Q: What does MACE-MPA-0 (machine-learned potential) give for orthorhombic ordered Ba0.75Sr0.25O in Cmmm, #65?
A: The heat of formation is -2.64 eV atom⁻¹.